Computed values

Task: estimate the PET-MAD-S 1.6 (machine-learned potential) result for BaLaAgS2Se (space group Cmcm).
Answer: E_form -1.9 eV/atom

Task: estimate the PET-OMAD-S (machine-learned potential) result for Sc2AuCuGe2 (space group P3m1).
Answer: bulk modulus K 108 GPa

Task: estimate the HSE06 hybrid DFT result for La₂Se₃Sr (space group P3̄m1).
Answer: calculated VBM–CBM gap 0.0 eV

Q: What does HISS give for Mg₂Pd₂Y (space group I4/mmm)?
A: The calculated VBM–CBM gap is 0.0 eV.

Task: estimate the HSE06 hybrid DFT result for Cu₄HfSc (space group P4/mmm) (at the lattice parameters of ScHfAu₄).
Answer: mean density of states in a window of roughly ±0.2 eV centred on EF 0.362 states/eV per atom

Task: estimate the PBEsol+DMFT result for Hf₂NTiV (space group P4/mmm) (at the lattice parameters of Hf₂TiTaN).
Answer: long-time d-shell moment in the paramagnet (maximum over sites) 1.323 μ_B, maximum short-time (τ = 0) d-shell moment 2.327 μ_B and quasiparticle mass enhancement 1.883

Task: estimate the DFT (PBEsol) result for AgLiSe₆Sr₂Y₂ (space group Amm2).
Answer: reciprocal of the direction-averaged inverse hole effective mass 0.486 m0

Task: estimate the DFT-LDA result for TiMoTe4 (space group Pmmn).
Answer: mean density of states in a window of roughly ±0.4 eV centred on EF 0.760 states/eV per atom